Calculated properties

Cd6SeTe5 (space group R3, no. 146)
functional: vdW-DF3-opt2
volume: 33.8 Å³ per atom

Hg3ZnSe2STe (space group Cm, no. 8)
functional: PBEsol
volume: 27.5 Å³ per atom

BaZrPb2O6 (space group P4mm, no. 99)
functional: HSE06
volume: 15.0 Å³ per atom

SrIn2 (space group Imma, no. 74)
functional: HSE06
volume: 30.0 Å³ per atom